| Crystal | Symmetry | System | Method | Remark | Result |
|---|---|---|---|---|---|
| alpha-aluminum arsenate | - | substitutional magnesium on the aluminum site (Mg_Al) | r2SCAN with HSE06 band edges | further charges may be stable | ZPL position for electron capture by a center of charge 0 3.97 eV; lattice relaxation energy for electron capture by the 0 charge state 1.37 eV; average phonon energy for electron capture in charge state 0 70 meV; HR factor S, lower limit (e⁻ capture, charge state 0) 19.5; classical CC-diagram barrier to nonradiative electron trapping by a defect of charge 0 1.23 eV; vertical emission energy for radiative electron capture by the 0 state 2.60 eV |
| La2Ru3Ge5 | Ibam, orthorhombic | neutral germanium monovacancy (V_Ge), 4b site (0.5, 0, 0.25), under Ge-rich conditions | r²SCAN | - | defect formation enthalpy ΔH_f 1.97 eV |
| Sr2NbN3 | C2/c, monoclinic | nitrogen self-interstitial (N_i), defect formation energy minimized over growth conditions | r2SCAN with HSE06 band edges | further charges may be stable | defect formation energy at the valence band maximum (q = +3) -0.01 eV; defect formation energy at the valence band maximum (q = +2) 0.34 eV; defect formation energy at the valence band maximum (q = +1) 0.67 eV; defect formation energy at the valence band maximum (q = 0) 1.77 eV; defect formation energy at the valence band maximum (q = -1) 4.02 eV; defect formation energy at the valence band maximum (q = -2) 7.72 eV |
| gallium nitride (GaN) | - | silver in an interstitial position (Ag_i) | HSE | further charges may be stable | (+/0) donor level below the conduction band 0.03 eV |